{"compound": "TiSi", "space_group": "Pnma, #62", "system": "Ru solute, Δμi ≤ 0 and vacancy E_f ≥ 0 as the only bounds on the rich limits, no limits from other compounds", "method": "optB86b-vdW on r²SCAN geometries", "remark": "not checked against measurements", "Q_int (equilibrium, Ti-rich, from the most stable site) [eV]": 4.49, "Q_int (equilibrium, Si-rich, from the most stable site) [eV]": 4.54}
{"compound": "NbSi2", "space_group": "P6222, #180", "system": "Os solute, Δμi ≤ 0 and vacancy E_f ≥ 0 as the only bounds on the rich limits, no limits from other compounds", "method": "RPBE on r²SCAN geometries", "remark": "not checked against measurements", "Q_int (equilibrium, Nb-rich, from the most stable site) [eV]": 3.47, "Q_int (equilibrium, Si-rich, from the most stable site) [eV]": 5.05}